DFT results

* slab model of the tetragonal ZrO2 (112) surface (P42/nmc, free-standing, 16 cation layers), indexed with a = 3.6 Å, b = 3.6 Å, c = 5.2 Å, no adsorbates: r2SCAN+rVV10 (remark: not checked against measurements) surface energy per unit area (mean of both faces) 1.9 J/m², energy above the bulk monoclinic (P21/c) polymorph 336.0 meV per cation, bulk energy of the parent phase with respect to monoclinic P21/c bulk 60.9 meV per cation, absolute difference in E_vac between the top and bottom surfaces 0.01 eV